When the gas-phase DEA reaction SiHClBrI + e⁻ → SiHClBr + I⁻ is calculated with PBE0-D3(BJ)//ωB97X-D3(BJ) (remark: not checked against measurements), the thermochemical threshold at 0 K is 0.10 eV.

We ran HSE06 on In_Bi point defect in suspended monolayer BiOCl and found that its lowest-energy charge state for a mid-gap Fermi level is 0.00 e, its most positive stable charge state is 2 e and its q_min (stable charge states) is -2 e.

When the gas-phase reaction Al(N(CH3)2)Br2 → AlBr2 + N(CH3)2 is calculated with a collision-limit estimate on CCSD(T)//PBE0-D3(BJ) with Lindemann falloff (remark: not checked against measurements), the upper-limit log10 k (k in s⁻¹) at 300 °C with 100 Pa of N2 as bath gas is -15.8.

When three-coordinated Si bonded to one Ge, one O and one Si near the interface of HfO2/SiO2 on Si0.75Ge0.25(001) biaxially strained to Si (0.6 Å into the Si0.75Ge0.25 from interface 1, the upper (001) face of Si0.75Ge0.25 against SiO2, total charge 0, reaction: Si-H + NH3 → Si-NH2 + H2) is calculated with r2SCAN (remark: one path at one site in one model; an end point may not be fully relaxed; the products have a lower arrangement; not checked against measurements), the ETS − EFS is 0.97 eV and the total-energy change from initial to final state is 2.73 eV.

When wurtzite Ga0.75Sc0.25N with B on 8.33% of the cation sites (stress-free, one quasi-random Ga32Sc12B4N48 cell, uniform polarization reversal through the layered hexagonal structure) is calculated with PBEsol, the Ps along c (ΔP/2) is 126.6 μC/cm2.

When a single H2O inserted into amorphous In-Ga-Zn oxide (1:1:4 cation ratio) as an intact molecule or an OH pair (at a site beside a void where it rests at charge 0 as two hydroxyls, with O bonded to Zn at 2.11 Å, In at 2.26 Å, and O bonded to Zn at 1.97 Å, Zn at 2.08 Å, Zn at 2.18 Å, Fermi level at the conduction band minimum, against water vapour) is calculated with HSE06 (remark: a learned potential made the glass; not checked against measurements, and a related check on crystals missed; without dispersion; one site in one model; includes a lasting rearrangement of the glass), the E^f (q = 0) is -0.87 eV.

When adsorbed SiH3F on Si-terminated tetragonal MoSi2(112) is calculated with rev-vdW-DF2 (remark: this method missed its lab check), the adsorption energy E_ads (negative = bound) is -0.29 eV and the formation energy referenced to gas-phase HF, SiH4 and H2 is -1.39 eV.

When the isolated neutral Al–Os diatomic system (lowest electronic state found, interaction energy divided by the bare nuclear Coulomb repulsion) is calculated with scalar-relativistic r2SCAN (remark: not checked against measurements), the ratio of the interatomic potential to the unscreened nuclear Coulomb repulsion at 0.6 Å is 0.0329, the ratio of the interatomic potential to the unscreened nuclear Coulomb repulsion at 0.7 Å is 0.0226 and the ratio of the interatomic potential to the unscreened nuclear Coulomb repulsion at 0.8 Å is 0.0159.

When the N-for-O substitution in amorphous In-Zn oxide with 1 In to every 1 Zn (at an O site with original bond lengths of 1.92, 1.96 and 2.04 Å (Zn–O) and 2.21 Å (In–O)) is calculated with HSE06 (remark: a learned potential made the glass; not checked against measurements, and a related check on crystals missed; the RPA puts such levels lower in energy; one site in one model; includes a lasting rearrangement of the glass), the (-/+) CTL below the CBM is 0.10 eV.

When an In atom (bonded to 5 O; 3.89 Å from the defect) at an O vacancy holding one H (charge -1; as H on metal; the missing O was bonded to 1 Ga and 2 Zn; nearest metals In at 1.6 Å, In at 1.8 Å, Zn at 1.9 Å, Zn at 3.5 Å and In at 3.6 Å) in In-Ga-Zn oxide (amorphous, 5:1:3 metal atomic ratio) is calculated with r2SCAN (remark: such values missed their lab check, which had only other elements; a learned potential made the glass; it may ionize in a larger cell; metals trap two of the electrons, and in HSE06 such forms are almost never as stable as charge +1), the ¹¹⁵In NQCC (C_Q) is -190 MHz and the ηQ is 0.71.

When a Hf atom (in Cl3HHfLaO2; bonded to O and 3 Cl, and to O of the surface) of the adsorbed product of the step La-O-H* + HfCl4 → La-O-HfCl3* + HCl (earlier: LaCp3 binds at O-H and loses Cp as CpH, then H2O replaces the grafted group's Cp with OH, releasing CpH (twice)) on hydroxylated α-cristobalite SiO2(101) (single silanols, 4.9 OH/nm²) (adsorption density 0.61 nm⁻²) is calculated with HSE06 ΔSCF on r2SCAN+rVV10 geometries (remark: not checked against measurements; the product may have lower forms; less sure, as electrons probably drifted into a level that the hole pulls down; less sure for a transition metal in a compound), the ΔEB(Hf 4f7/2) relative to Hf bound to 4 Cl in HfCl4(g) is -1.83 eV.

We ran r2SCAN+rVV10 on one Li atom on free-standing monolayer h-BN with a four-atom hole (one N and its three neighbours) (where it lands) (remark: this method missed its lab check) and found that its atom–sheet distance, measured from the sheet's mid-plane is 0.31 Å.

When interstitial N at the 1/2⟨110⟩ 60° dislocation in Cu (No. 225) (1/2⟨110⟩(111) slip system, dislocation line along ⟨110⟩, one defect every 7.6 Å along the dislocation) is calculated with r2SCAN on PBEsol geometries (remark: this method missed its lab check), the dislocation binding energy Eb (Eb > 0 means attraction) is 0.48 eV.

We ran r2SCAN on r2SCAN+rVV10 geometries on one H2O molecule in porous methylated silica glass (SiCOH) containing two CH3 groups per three Si (modeled by Si27C18O45H54) (remark: not checked against measurements; the glass is a bond-switching model) and found that its incorporation energy at the lowest-energy site (relative to the isolated gas species, negative if bound, median of 5 supercells) is -0.36 eV.

We ran rev-vdW-DF2 on SiBrCH3* → CH3* + SiBr* on TiSi(210) (Si-term., b < c < a) and found that its transition-state C–Si bond length for the bond being broken is 3.12 Å, its magnitude of the imaginary frequency at the transition state in the rigid-slab approximation is 106 cm^-1, its Q_ads^TS (Bader, net) is -0.77 e and its ΔZPE‡ (forward) is -0.09 eV.

We ran r2SCAN+rVV10 on a 5-atom Ru cluster on TiN(111), with a full layer of NH in the places of the next N (lowest flat-lying form) (remark: an idealized termination) and found that its min. d(Ru–Ru), intracluster is 2.25 Å, its minimum distance to surface N atoms is 2.00 Å, its sum of the Bader charges of the cluster atoms is 1.56 e, its sum of the Hirshfeld spin moments of the cluster atoms is 1.8 μ_B and its cluster–support adhesion energy, E_adh (gas-phase cluster fixed in the adsorbed geometry as reference, positive for binding) is 5.16 eV.

When a recoiling Hf atom in HfO2 (monoclinic baddeleyite structure, axes a < b < c, β = 99°, bonded to 7 O, 192-atom cell at 0 K, kicked about 3° off [100], 33° from pointing at a bonded neighbour, on a line that passes 1.1 Å from the O atom 1.7 Å ahead) is calculated with r2SCAN molecular dynamics (remark: this method missed its lab check in oxides; may be off, as a trajectory didn't conserve energy well; the damage lies in a narrow window, as a stronger kick left none), the displacement threshold Td for residual damage of any type is 13.7 eV.

When a Ga atom (bonded to 4 O; 3.48 Å from the defect) at interstitial H (charge -1; as a hydroxyl; nearest metals Ga at 2.3 Å, In at 2.6 Å, Zn at 3.0 Å, Ga at 3.1 Å and In at 3.1 Å) in low-density amorphous InGaZnO4 (4.75 g/cm³) is calculated with r2SCAN (remark: not checked against measurements; a learned potential made the glass; metals trap two of the electrons, and in HSE06 such forms are almost never as stable as charge +1; without the cell's charged background, about 0.2 eV higher per unit of positive charge; with the core hole its sign may differ), the initial-state Ga 1s binding energy relative to the average for gallium in the defect-free film is 0.05 eV and the change in the atom's initial-state Ga 1s binding energy on introducing the defect is -0.15 eV.

We ran rev-vdW-DF2 on Cu(CH3C(CH2)CH3) adsorbed on Al-terminated θ-CuAl2(001) (remark: this method missed its lab check) and found that its ΔEf (vs. Cu(s), CH4(g), H2(g)) is 2.68 eV.

When the gas-phase reaction Ir(acac)(CO)2 + H2 → IrH(CO)2 + Hacac (acac: acetylacetonato) is calculated with PBE0-D3(BJ) (remark: not checked against measurements; the saddle lies below the separated products; oxidative addition wasn't searched), the one-step activation enthalpy at 298 K relative to the separated reactants is 121.7 kJ/mol and the activation entropy at 298 K and 1 bar for a single step, relative to separated reactants is -99 J/(mol K).

We ran rev-vdW-DF2 on the fragmentation of surface-bound CH3NH2 into CH3 and NH2 adsorbates on NiSi(010) (Ni and Si in the terminating layer, unit cell edges b < a < c) and found that its transition-state C–N bond length for the bond being broken is 2.22 Å, its magnitude of the imaginary frequency at the transition state in the rigid-slab approximation is 501 cm^-1, its Q_ads^TS (Bader, net) is -0.48 e and its ΔZPE‡ (forward) is -0.18 eV.

When the Langmuir–Hinshelwood step Si2H6* + F* → SiH3SiH2* + HF* on the (110) surface of Mo precovered with 10.7 F per nm² (A = 1.12 nm²) is calculated with rev-vdW-DF2 (remark: this method missed its lab check on clean surfaces' barriers; the layer rearranges into a higher form than its reference, and a lower one may exist; an adsorbed state may be short-lived; it may split as it lands; the layer has a lower arrangement that the search missed; a lower minimum lies just before the saddle), the activation energy relative to the separately adsorbed reactants is 0.92 eV.

When the aqueous cleavage of the Ge-Ge bond of GeH3-GeH3 (a cluster model of germanium) by water (extra explicit H2O: 3, medium: pure water, mechanism: direct with no adduct) is calculated with ωB97M-V/C-PCM//B3LYP-D4 (remark: this method missed its lab check; no saddle was found, so a constrained structure stands in for it), the free energy of activation for step 1 (Ge-Ge bond rupture with Ge-O bond formation) relative to the separate reactants at 25 °C is 184.1 kJ/mol.

We ran PBEsol on the band of the umbrella of CH3 bonded to Si (one mode per cell) at the reacting site before the step Cl* + SiMe3* → SiMe3Cl (earlier: SiMe3Cl dissociates at its bond to Cl) on clean Ru(0001) (simulation cell of 1.0 nm²) (remark: not checked against measurements) and found that its out-of-plane IR intensity per cell is 2.4 km/mol.

When the reaction C2H5I(g) + e⁻ → CH2ICH2⁻(g, weakly bound fragment complex) + H(g) (parent molecule: iodoethane) is calculated with PBE0-D3(BJ)//ωB97X-D3(BJ) (remark: not checked against measurements), the thermochemical threshold at 0 K is 0.85 eV.

When the reaction Ga(C2H5)3(g) + H* → Ga(C2H5)2* + C2H6(g) (exchange with a surface group; the molecule's C atom bonds to the surface group's H atom, and the rest of the molecule stays on the surface) at a surface N atom on AlN (000-1) face covered with adsorbed hydrogen (H on 3 of every 4 surface atoms, 1.00 nm² slab cell) is calculated with r2SCAN+rVV10, the Bader charge of the reacting N atom at the transition state is -2.30 e, the Bader charge of the reacting H atom at the transition state is 0.33 e, the Bader charge of the reacting Ga atom at the transition state is 1.38 e and the Bader charge of the reacting C atom at the transition state is -0.35 e.

We ran r2SCAN ΔSCF on r2SCAN+rVV10 geometries on a surface Ir atom (bonded to 9 Ir, and to O of the adsorbate; level with the adsorbate-free surface's top heavy atom) beside intact adsorbed iPrOH on clean Ir(111) (adsorption density 0.98 nm⁻²) and found that its Ir 4f7/2 core-electron binding energy (CEBE) from EF on a scale anchored to one measured line is 60.65 eV, its Ir 4f7/2 binding energy shift relative to the substrate peak is -0.16 eV, its Ir 4f7/2 initial-state shift vs. the substrate line is -0.18 eV and its final-state term of ΔEB(Ir 4f7/2) relative to the substrate peak is 0.02 eV.

We ran r2SCAN on one added water molecule (whole or as two hydroxyls) in amorphous Ga-Zn oxide (Ga:Zn = 1:5) (charge 0, as two hydroxyls, with O bonded to Ga at 1.89 Å, Zn at 1.98 Å, and O bonded to Zn at 1.95 Å, Zn at 2.02 Å, Zn at 2.11 Å) (remark: a learned potential made the glass) and found that its highest local vibrational mode frequency of the defect (harmonic, frozen host) is 3744 cm^-1 and its average Bader charge of those O atoms is -1.27 e.

We ran rev-vdW-DF2 on r2SCAN+rVV10 geometries on the reaction Si-Si + H2O → Si-OH + H-Si of one molecule with one Si-Si bond in hydrogenated amorphous silicon, with 10% H (modelled as H12Si108) (at one 2.45 Å bond picked for a low transition state, with the attacked Si bonded to 1 H and 3 Si, and the leaving Si to 4 Si at angles of 109°, 119° and 122° to the bond) (remark: barely checked against measurements; a learned potential made the glass; some cells of the glass have a lower form; probably about 0.2 eV too low, to judge by coupled cluster on molecules) and found that its energy of the transition state with respect to the separated reactants (free molecule and glass) is 0.71 eV.

We ran binary-encounter-Bethe (BEB) theory on Hartree-Fock orbitals with an ωB97M-V threshold on gaseous GeMeCl2 (name: dichloro(methyl)germanium) (remark: not checked against measurements) and found that its total electron impact ionisation cross-section at 10 eV is 0.143 Å², its total electron impact ionisation cross-section at 12 eV is 0.376 Å², its total electron impact ionisation cross-section at 15 eV is 1.68 Å², its total electron impact ionisation cross-section at 20 eV is 4.64 Å², its total electron impact ionisation cross-section at 30 eV is 8.65 Å² and its total electron impact ionisation cross-section at 50 eV is 11.7 Å².

When the gas-phase dipolar dissociation e⁻ + W(C2H4)(CO)4 → W(CO)4⁻ + C2H4⁺ + e⁻ is calculated with r2SCAN-D4//ωB97X-D3(BJ) (remark: not checked against measurements), the thermochemical threshold at 0 K is 9.80 eV.

We ran PBEsol on HSE06 geometries on the Zn–In complex (Zn_Si–In_Si) in Si (0 charge state, S = 1/2, symmetry close to Cs) (remark: the cell is far too small for this state) and found that its N↑ − N↓ summed over all In atoms is 0.02 electrons, its N↑ − N↓ summed over all Si atoms is 0.92 electrons and its N↑ − N↓ summed over all Zn atoms is 0.06 electrons.